Simulation summary

interstitial H in amorphous InGaZnO4 (cooling rate of 3 × 10¹² K/s) (mean over samples) was studied in DD-PBE0 + transition-state theory with r²SCAN prefactors (remark: a learned potential made the glass; the activation energy is too high, to judge by measurements), where its log10 of the defect's diffusivity in cm²/s (at 100 °C, Fermi level at the conduction band minimum, with trapping at charge -1) equals -17.6 and its log10 of the defect's diffusivity in cm²/s (at 200 °C, Fermi level at the conduction band minimum, with trapping at charge -1) equals -14.2.